formula, space group, system, theory, remark, result
HfSnSi2O7, "C2, #5", antisite silicon on the hafnium sublattice (SiHf), r2SCAN with HSE06 band edges, further charges may be stable, transition level above valence band (+4/+1) 0.97 eV; transition level below conduction band (+4/+1) 3.19 eV; transition level above valence band (+1/0) 1.51 eV; transition level below conduction band (+1/0) 2.65 eV
alpha-AgGaO2, R-3m, O vacancy, HSE, further charges may be stable, zero phonon line (electron capture at charge +2) 1.08 eV; relaxation energy (electron capture at charge +2) 0.37 eV; mean phonon energy (electron capture at charge +2) 46 meV; lower bound on the Huang Rhys factor (electron capture at charge +2) 7.9; classical barrier to nonradiative capture (electron capture at charge +2) 0.35 eV; emission peak if radiative (electron capture at charge +2) 0.71 eV
L10-ordered MnGa, -, "(100) surface plane, top layer a half-occupied layer of Ga, then Mn", r²SCAN, -, work function 4.50 eV
LiTa3O8, C2/c, "C on O's site, site 8f at 0.12 0.32 0.08", HSE, -, transition level above valence band (+4/+2) 2.82 eV; transition level below conduction band (+4/+2) 2.16 eV; transition level above valence band (+2/+1) 3.23 eV; transition level below conduction band (+2/+1) 1.75 eV